Within ωB97M-V/SMD//B3LYP-D4 with 12 explicit outer waters and a learned potential's vibrations, the aqueous conversion of [Sn(CH3N5)(OH)(H2O)2]⁺ (seesaw, singlet, ligand bound by 1 ring N, protonated at ring N) to [Sn(CH3N5)(OH)(H2O)3]⁺ (square pyramidal, singlet, ligand bound by 1 ring N, protonated at ring N) (balanced by liquid water; ligand, in any protonation state: 5-aminotetrazolate) (remark: not checked against measurements; unsure by about 10 kJ/mol) is found to have a standard Gibbs free energy change at 25 °C of 19.0 kJ mol⁻¹.
Within DFT (PBEsol), tetragonal (P42/nmc) HfO$_2$ co-doped with 12.5 at.% La and 12.5 at.% Ta (cation basis) (stress-free, Hf$_{24}$La$_4$Ta$_4$O$_{64}$ SQS supercell, one configuration) (remark: not checked against measurements; the tetragonal cell is distorted, and is tetragonal only on average) is found to have a computed band gap E$_g$ (counting any defect levels) of 3.67 eV.
Within transition-state theory on ωB97M-V//r2SCAN+rVV10, SiH3Cl adsorbed on H/Ge(100)-(2×1) at one H per dimer atom (supercell area 1.28 nm², p$_{gas}$ = 10 Pa) (remark: not checked against measurements) is found to have a log10 of the equilibrium fractional coverage by the intact molecule at 250 °C, ignoring reactions of -8.4.
rhombohedral Li$_5$Sn$_2$ [R$\bar{3}$m] (geometry optimized at the r²SCAN level) was studied in PBEsol + Boltzmann transport with a constant mean free path (remark: the same calculation in r2SCAN missed its lab check), where its apparent carrier conc. n$_{Hall}$ at 295 K (from magnitude of avg. R$_H$) equals 2.25 ×10²² cm⁻³ and its Hall mobility at 295 K divided by the mean free path in nm equals 1.16 cm² V⁻¹ s⁻¹.